We ran HSE on scandia (Sc2O3) [No. 12] and found that its calculated band gap is 5.55 eV. Experimentally, Sc2O3 (bixbyite, Ia-3) has a band gap of 6.3 eV. When the (100) surface of tetragonal WO3 [P4/ncc] (13.1 Å film) is calculated with GGA-PBEsol, the VBM depth below vacuum is 8.60 eV. We ran PET-OMAD-S+D3(BJ) (machine-learned potential) on a two-dimensional crystal of beta-indium monoselenide (layer count 1) and found that its formation energy is -0.32 eV/atom. When a neutral Al vacancy (site 2 of 2) in ScAlN2 [C2/m] (24-atom cell, from the pure elements) is calculated with r²SCAN+D3(BJ)-ATM, the formation energy E_f is 8.36 eV.